With LAK, we obtain for KNa₃Ta₂Nb₂O₁₂ in P4̄m2 (remark: doubtful) a me* of 0.46 m0.
With GGA-PBE, we obtain for Ta_Mo (next to 2 Mo, 2 S, 3 Se and 1 Te) in a sheet of Mo₂Se₂TeS (1-in-12 replacement) an energy of substitution of -0.52 eV.
Calculations on a 2D form of beryllium chloride (BeCl₂) in P3̄m1 (2-layer) with rSCAN yield an ionization potential (IP) of 8.03 eV.
Calculations on BePbAsP in R3m with GGA-PBEsol yield an a-axis lattice constant of 3.911 angstrom, a length of lattice vector c of 19.84 angstrom, a crystallographic density Dx of 6.106 g/cm3, a mean nearest-neighbour distance of 2.363 angstrom, a mean shortest distance from As to any other atom of 2.303 angstrom and a mean shortest distance from P to any other atom of 2.278 angstrom.